Ge4SeS3 (P-1), Pd on Ge's site, an ordered alloy, on the 2i site with 2 S + 1 Se neighbours at a mean 2.48 Å by r2SCAN+rVV10 -> distance from the Pd atom to its nearest neighbour, S (charge 0) 2.33 Å, displacement of the Pd atom from the lattice site (charge 0) 0.83 Å, distance from the Pd atom to its nearest neighbour, S (charge -1) 2.41 Å, displacement of the Pd atom from the lattice site (charge -1) 0.91 Å, distance from the Pd atom to its nearest neighbour, S (charge -2) 2.37 Å, displacement of the Pd atom from the lattice site (charge -2) 1.06 Å